DFT results

[TASK] interstitial H near the interface of orthorhombic HfO2(100) on amorphous SiO2, 1.5 Å into the amorphous SiO2 from interface 2, bonded to 1 O at charge +1, bonded to 1 Hf + 1 Si at charge -1 (remark: one site in one model; its depth differs with its charge; the same calculation in HSE06 missed its lab check): (+1/-1) charge transition level above the VBM of orthorhombic HfO2 = 3.98 eV